First-principles data

According to LAK, an isolated sheet of YCl3 (C2/m, no. 12) (N = 2 layers) (remark: doubtful) has an electron effective mass m* of 1.37 m0.
According to r²SCAN, GaB2Al3N6 (P31m) has an electron effective mass m* of 0.42 m0.
According to GGA-PBE, Al2In2As2SbP (Pm, no. 6) has an electron effective mass m* of 0.04 m0.
According to revTPSS, an isolated sheet of 3R-WS2 (N = 2 layers) has an electron effective mass m* of 0.30 m0.
According to GGA-PBE, NbTaLu2O8 (P2, no. 3) (remark: doubtful) has an electron effective mass m* of 2.53 m0.
According to GLLB-SC, an isolated sheet of 1T-HfS2 (1-layer) has an electron effective mass m* of 0.45 m0.
At the DFT-LDA level, a sheet of Sc2Ge2S5 (P-3m1) (1 layer) shows an electron effective mass m* of 0.25 m0.
According to GGA-PBE, In2GaAlO6 (Cm) has an electron effective mass m* of 0.22 m0.
According to PBE+D3, a sheet of Ge2CO2 (I-4m2) (1 layer) has an electron effective mass m* of 0.32 m0.
At the PBE+D3(BJ) level, In2PBr (Pmn21, no. 31) shows an electron effective mass m* of 0.30 m0.
According to GGA-PBEsol, Zn4Na4SiCSe2 (I4mm, no. 107) has an electron effective mass m* of 1.04 m0.
At the rVV10 level, PbSnGe2Se4 (Pm, no. 6) shows an electron effective mass m* of 0.34 m0.
According to GFN1-xTB (tight binding), ZrGeSi4N8 (Pm) (remark: doubtful) has an electron effective mass m* of 3.62 m0.
At the GGA-PBEsol level, Sn3Si2GeO12 (P2) shows an electron effective mass m* of 0.42 m0.
At the GGA-PBE level, La3Y3Nb2O14 (Pm) (remark: doubtful) shows an electron effective mass m* of 1.48 m0.
According to GGA-PBE, ScInSi2O7 (C2) has an electron effective mass m* of 0.53 m0.
At the SCAN level, ordered K0.5Na1.5Te (P-4m2, no. 115) shows an electron effective mass m* of 0.25 m0.
At the GGA-PBE level, ScGa2AlO6 (R3) shows an electron effective mass m* of 0.36 m0.
According to DFT-LDA, Ta4ScLuY2O16 (C2, no. 5) has an electron effective mass m* of 1.43 m0.
At the GGA-PBEsol level, ZrHfN2O (Cm, no. 8) (remark: doubtful) shows an electron effective mass m* of 2.35 m0.
According to DFT-LDA, AlGaHgTe4 (C2, no. 5) has an electron effective mass m* of 0.11 m0.
According to GGA-PBEsol, ZnCdMgO3 (P3m1, no. 156) has an electron effective mass m* of 0.16 m0.
According to GLLB-SC, an isolated sheet of TlF-I (P4/nmm, no. 129) (N = 2 layers) has an electron effective mass m* of 0.44 m0.
At the DFT-LDA level, In3Al2GaSe6 (Cm) (remark: doubtful) shows an electron effective mass m* of 0.26 m0.